Calculated properties

spinel zinc aluminum selenide was studied in DFT (PBE) (remark: without LO-TO splitting), where its highest phonon wavenumber at q = 0 (without LO–TO splitting) equals 370 cm^-1. Within DFT (PBEsol), Ag5AsBr2 (space group R-3m) (at 0.5 GPa) is found to have a volume strain εV of -1.059 %.